Crystal	Symmetry	observed	Functional	Remark	Direction-averaged hole mass m_h (harmonic mean) [m_e]
rutile TiO2	P42/mnm	TiO2 (anatase, I41/amd): hole mass 0.8 m_e (298 K)	PBEsol	-	2.918
C1 O4 Si1	Cmmm	-	mBJ	doubtful	2.041
GeTiO4	Pmn21	-	PBEsol	-	1.657
rock-salt MgO	-	-	LDA	-	0.866